First-principles data

LDA run on MgTiFe4 [F-43m], Ag at the Mg position (Ag_Mg), 1 in 4 (remark: doubtful) finished: electronic density of states near the Fermi level (within about 0.4 eV) = 1.017 states/eV per atom, spin polarization near the Fermi level = -5.48 %, net spin magnetic moment per cell = 22.68 μB, largest atomic spin magnetic moment = 1.637 μB
PBEsol+DMFT run on copper(II) tantalate (CuTa2O6) [Imm2], Au at the Cu position (Au_Cu), 1 in 4 (remark: doubtful: the run may have ended in a false, metastable or unconverged electronic or spin state) finished: largest persistent d-electron local moment in the paramagnet = 0.967 μB, largest instantaneous d-shell magnetic moment = 0.996 μB
r2SCAN run on Ga3P2Sb [Cm] finished: mean bond length at the Ga site for 4-fold coordination = 2.462 angstrom
r2SCAN+rVV10 run on Ti5Ge3 [P6_3/mcm], Co at the Ge position (Co_Ge), 1 in 12 finished: energy of substitution = 2.06 eV
r2SCAN run on MgCd5Te6 [P-4m2], neutral Cd interstitial, 24-atom cell finished: maximum displacement of a host atom from its unrelaxed position = 0.196 angstrom
HSE06 run on SrCrF4 [I4/mcm], neutral Sr interstitial, 24-atom cell finished: maximum displacement of a host atom from its unrelaxed position = 2.839 angstrom
PBEsol+D3 run on silicon diphosphide (SiP2), Ge at the P position (Ge_P) (site 2 of 4) in a sheet, 1 in 32 finished: net spin magnetic moment per cell = 0.999 μB, largest atomic spin magnetic moment = 0.117 μB
OFR2 run on (0001) Pd3NiSb8 surface [R-3], 11.1 Å film (remark: doubtful: it includes the strain energy of another functional's geometry) finished: surface energy = 0.99 J m⁻²
LDA run on InGaSSe [P3m1], two-dimensional (2D) nanosheet, 4 layers finished: orientationally averaged effective hole mass (harmonic average) = 2.667 mₑ
HISS run on (11-20) Ge5Si4C surface [R3m], 3.8 Å film finished: calculated Eg^dir = 0.454 eV
HSE06 run on MgZn2HgSTe3 [Pm] finished: atomic volume = 29.1 Å³/atom
r2SCAN run on Zr5Si3N [P-31m], neutral vacant N site (Va_N), 54-atom cell finished: electronic density of states near the Fermi level (within about 0.4 eV) = 0.443 states/eV per atom
HSE06 run on BaSr [P6_3/mmc], neutral Sr on the Ba site (Sr_Ba), 36-atom cell, Ba-rich (remark: doubtful: it includes the strain energy of another functional's geometry) finished: formation energy E_f = -0.03 eV
HSE06 run on Y4Ni3Bi8 [P-4m2], neutral vacant Ni site (Va_Ni) (site 3 of 3), 30-atom cell finished: electronic density of states near the Fermi level (within about 0.4 eV) = 0.461 states/eV per atom
r2SCAN run on Te4O9 [R-3], I at the Te position (I_Te) (6-fold site), 1 in 8 (remark: doubtful: it includes the strain energy of another functional's geometry) finished: energy of substitution = 3.84 eV
HSE06 run on CoNi3Al4 [Cmmm], Zn at the Al position (Zn_Al), 4.17% Zn (remark: doubtful) finished: net spin magnetic moment per cell = 11.79 μB
r2SCAN run on SrGa4O7 [C2/c], Sn substituting for Ga (site 1 of 2), 1 in 8 finished: energy of substitution = 2.64 eV
r2SCAN run on Rh2PtNi [P4/mmm], Ir at the Pt position (Ir_Pt), 1 in 8 finished: electronic density of states near the Fermi level (within about 0.4 eV) = 1.111 states/eV per atom, net spin magnetic moment per cell = 18.11 μB, largest atomic spin magnetic moment = 1.020 μB
HSE06 run on LiMgCl2Br [P21/m], (010) surface, 11.3 Å film finished: surface energy = 0.20 J m⁻²
r2SCAN run on Na4Lu4Se5S3 [Cm] finished: formation energy per atom = -2.00 eV per atom
r2SCAN run on (110) ScRhPtZn surface [F-43m], 6.6 Å film finished: mean nearest-neighbor separation = 2.631 angstrom, film thickness measured between the outermost atomic centers = 4.592 angstrom, minimum interatomic distance = 2.548 angstrom
r2SCAN run on Ti4AuSiN2 [P-6m2], In at the Si position (In_Si), 1 in 4 finished: electronic density of states near the Fermi level (within about 0.4 eV) = 0.451 states/eV per atom
HSE06 run on Pt6Cu5Sb [Immm], (001) surface, 5.9 Å film finished: electronic density of states near the Fermi level (within about 0.2 eV) = 0.331 states/eV per atom
PBEsol run on Ag2Al2S3Te [C2] (remark: doubtful) finished: orientationally averaged effective hole mass (harmonic average) = 0.426 mₑ